{"compound": "Sb(0001) on CeO2(111)", "method": "r2SCAN+rVV10", "remark": "this method failed a lab check: a work of adhesion's change between two substrates", "ideal work of separation [J/m2]": 0.33, "metal–substrate work of adhesion Wa (not exceeding 2σ_metal) [J/m2]": 0.33, "Young–Dupré contact angle [°]": 84}
{"compound": "hexagonal YSi2(10-10)/defect chalcopyrite ZnAl2Se4(001) junction", "method": "r2SCAN+rVV10", "shortest interatomic distance across the interface [Å]": 2.46, "interface dipole potential [eV]": -1.10}
{"compound": "CsCl-type ErMg(100) contact to tetragonal SrMoO4(001)", "method": "r2SCAN+rVV10 with HSE06 band edges", "remark": "this method failed a lab check: a barrier's change between two metals on one substrate; 4f levels left out", "n-SBH [eV]": 0.57, "p-SBH [eV]": 4.61}
{"compound": "3C-SiC(001)–MoB interface", "method": "r2SCAN", "specific interfacial energy [J/m2]": 1.36}
{"compound": "ML GaSe/Ti(11-20)", "method": "r2SCAN+rVV10 with HSE06 band edges", "remark": "the sheet didn't stay whole; this method failed a lab check: a barrier's change between two contacts, against spectra", "n-SBH [eV]": 1.66, "p-SBH [eV]": 1.328}
{"compound": "Re(0001) on N-ended TaN(0001) (tungsten carbide structure)", "method": "r2SCAN+rVV10", "ideal work of separation [J/m2]": 4.50, "metal–substrate work of adhesion Wa (not exceeding 2σ_metal) [J/m2]": 4.50, "Young–Dupré contact angle [°]": 66, "interlayer distance at the interface [Å]": 1.54}
{"compound": "vertical PtTe2/WTeS heterostructure of monolayers", "method": "HSE06 with r2SCAN's spin-orbit shift", "theoretical bandgap of WTeS [eV]": 1.649, "theoretical bandgap of PtTe2 [eV]": 0.646}
{"compound": "ML PtTe2/As(01-12)", "method": "r2SCAN+rVV10", "unrelaxed work of separation W_sep [J/m2]": 0.391, "equilibrium interlayer distance deq [Å]": 3.28, "work function Φ of the contact [eV]": 4.560, "shift of the vacuum level caused by the 2D overlayer [eV]": -0.113}
{"compound": "tetragonal ZnSiAs2(110)/cubic Ge(110) junction", "method": "r2SCAN+rVV10", "work of separation W_sep [J/m2]": 2.08, "shortest interatomic distance across the interface [Å]": 2.39, "interface dipole energy [eV]": -0.09}
{"compound": "orthorhombic Bi2TeO6(010)/orthorhombic GeSe(001) junction", "method": "r2SCAN+rVV10", "ideal work of separation [J/m2]": 0.78, "shortest interatomic distance across the interface [Å]": 1.80, "interface dipole potential [eV]": 0.28}
{"compound": "AlGaN2(0001)–TiAl2 interface", "method": "r2SCAN with HSE06 band edges", "remark": "this method failed its lab check", "n-SBH [eV]": 1.03, "p-SBH [eV]": 3.15}
{"compound": "wurtzite-derived Mg2PN3(100)/orthorhombic perovskite YScO3(110) junction", "method": "r2SCAN+rVV10", "ideal work of separation [J/m2]": 2.01, "shortest interatomic distance across the interface [Å]": 1.90, "interface dipole potential [eV]": -1.14}
{"compound": "Cmcm BaPd(010) on R-3m Bi2Te3(0001)", "method": "r2SCAN+rVV10", "remark": "this method failed a lab check: work of separation", "ideal work of separation [J/m2]": 1.14}
{"compound": "AlGaN2(10-10)–ScAs interface", "method": "r2SCAN with HSE06 band edges", "remark": "this method failed its lab check", "n-SBH [eV]": 2.08, "p-SBH [eV]": 2.11}
{"compound": "InAlP2(110)–Er interface", "method": "r2SCAN", "specific interfacial energy [J/m2]": -3.97}
{"compound": "P-3m1 CaO2H2(0001) on F-43m YNiBi(110)", "method": "r2SCAN+rVV10", "ideal work of separation [J/m2]": 0.55, "shortest interatomic distance across the interface [Å]": 2.30, "interface dipole potential [eV]": -3.12}
{"compound": "orthorhombic PtSi(101)/tetragonal AlInP2(112) [zincblende (110)] junction", "method": "r2SCAN+rVV10", "shortest interatomic distance across the interface [Å]": 2.27, "interface dipole potential [eV]": 0.28}
{"compound": "trigonal BaMg2As2(0001) on an orthorhombic La3TaO7(110) substrate", "method": "r2SCAN+rVV10 with HSE06 band edges", "valence band discontinuity ΔEv (positive if higher in BaMg2As2) [eV]": 2.82, "conduction band discontinuity ΔEc (positive if higher in BaMg2As2) [eV]": -0.54}
{"compound": "P-6m2 WC(10-10) on P21/c LaVO4(011)", "method": "r2SCAN+rVV10 with HSE06 band edges", "remark": "this method failed a lab check: a barrier's change between two metals on one substrate", "n-SBH [eV]": 1.51, "p-SBH [eV]": 3.60}
{"compound": "pyrite-type PdAs2(111)/trigonal SrZn2As2(0001) junction", "method": "r2SCAN+rVV10", "remark": "this method failed a lab check: work of separation", "ideal work of separation [J/m2]": 1.37}
{"compound": "face-centered cubic Th(100)/tetragonal BaSrTi2O6(110) [perovskite (100)] junction", "method": "r2SCAN+rVV10", "shortest interatomic distance across the interface [Å]": 2.48, "interface dipole potential [eV]": -0.44}
{"compound": "P63/mmc Mo2GaC(0001) on P21/m ZrS3(001)", "method": "r2SCAN+rVV10", "shortest interatomic distance across the interface [Å]": 2.34, "interface dipole potential [eV]": 0.14}
{"compound": "CsCl-type TiTc(100)/cubic RuGe(100) junction", "method": "r2SCAN+rVV10", "remark": "this method failed a lab check: work of separation", "ideal work of separation [J/m2]": 4.34}
{"compound": "interface of LaAlO3 with NaNbO3 on a (001) LSAT substrate", "method": "a dielectric-dependent hybrid+SOC", "remark": "this method failed a lab check: barrier for electrons", "conduction band discontinuity ΔEc (positive if higher in NaNbO3) [eV]": -2.094}
{"compound": "Ir(001) on polar orthorhombic hafnia-type ZrO2(100)", "method": "r2SCAN+rVV10 with HSE06 band edges", "n-SBH [eV]": 2.11}
{"compound": "Fm-3m NbN(100) on I4/mcm CuAl2(101)", "method": "r2SCAN+rVV10", "ideal work of separation [J/m2]": 1.70, "shortest interatomic distance across the interface [Å]": 1.92, "Φ(NbN) − Φ(CuAl2) [eV]": -1.46}
{"compound": "hexagonal LaGa2(10-12)/monoclinic NdSe2(100) junction", "method": "r2SCAN+rVV10", "remark": "this method failed a lab check: work of separation", "ideal work of separation [J/m2]": 1.22}
{"compound": "Pm-3m Ca3SnO(110) on P-4m2 AlInAs2(112) [zincblende (110)]", "method": "r2SCAN+rVV10", "ideal work of separation [J/m2]": 1.06, "shortest interatomic distance across the interface [Å]": 2.68, "interface dipole potential [eV]": -2.34}
{"compound": "hexagonal C(0001)/cubic PbS(100) junction", "method": "r2SCAN+rVV10", "remark": "this method failed a lab check: work of separation", "ideal work of separation [J/m2]": 0.36}
{"compound": "interfacial boron impurity on silicon lattice sites, ZrSi(001) on Si(111)", "system": "1.95·10¹⁴ at./cm²", "method": "r2SCAN", "remark": "a nearly equal site gives another shift; a lone dopant may differ; an idealized interface; this method failed its lab check", "ΔSBH for electrons (doped − undoped) [eV]": 0.50}
{"compound": "ML TiS3/Mo(110)", "method": "r2SCAN+rVV10 with HSE06 band edges", "remark": "the sheet didn't stay whole; this method failed a lab check: a barrier's change between two contacts, against spectra", "n-SBH [eV]": -0.074, "p-SBH [eV]": 1.189}
{"compound": "InP(001)–Ru2Si interface", "method": "r2SCAN", "specific interfacial energy [J/m2]": 0.59}